Calculated properties

At the r²SCAN level, Sr₂Zr₇O₁₆ in R3̄, rhombohedral shows an energy of a vacancy of O in a face of 6.44 eV.
According to r²SCAN, Ca₅VO₆ in C2/m, monoclinic has an energy of a vacancy of O in a face of 6.09 eV.
At the r2SCAN+U level, ZnScMo₃O₈ in Cc, monoclinic shows an energy of a vacancy of O in a face of 4.33 eV.
According to r2SCAN+U with 4 eV on V, calcite-type VBO₃ in R3̄c, rhombohedral (element: O, u: V 4) has an energy of a vacancy of O in a face of 3.66 eV.
According to r²SCAN, olivine-type NaErGeO₄ has an energy of a vacancy of O in a face of 3.62 eV.
According to r²SCAN, Sc₂Zr₅O₁₃ in R3, rhombohedral has an energy of a vacancy of O in a face of 5.89 eV.
According to r2SCAN+U, FeTiO₃ in Cc, monoclinic has an energy of a vacancy of O in a face of 4.36 eV.
According to r²SCAN, Ca₂Nb₃O₈ in C2/m, monoclinic has an energy of a vacancy of O in a face of 5.93 eV.
According to r²SCAN, CaZrV₂O₈ in I4̄, tetragonal (element: O) has an energy of a vacancy of O in a face of 2.99 eV.
According to r2SCAN+U, La₃WO₇ in P2₁/m, monoclinic has an energy of a vacancy of O in a face of 5.25 eV.
According to r2SCAN+U, MgVO₃ in P1̄, triclinic (element: O) has an energy of a vacancy of O in a face of 3.75 eV.
According to r2SCAN+U, Fe₁₉Si₁₂O₄₈ in P1̄, triclinic has an energy of a vacancy of O in a face of 4.31 eV.